First-principles data

According to r2SCAN+rVV10, Cs₂TlAgBr₄ (Cmcm) has a field gradient Vzz (Cs) of 6.53 ×10²¹ V/m², a field gradient's asymmetry (Cs) of 0.70, a quadrupole coupling size (Cs) of 0.542 MHz, a highest NQR line (Cs) of 0.110 MHz, a field gradient Vzz (Tl) of 11.0 ×10²¹ V/m² and a field gradient's asymmetry (Tl) of 0.42. At the r2SCAN+rVV10 level, La6GaTe5 (C2/m) shows a field gradient Vzz (Ga) of 0.36 ×10²¹ V/m², a field gradient's asymmetry (Ga) of 0.88, a quadrupole coupling size (Ga) of 1.50 MHz and a highest NQR line (Ga) of 0.843 MHz.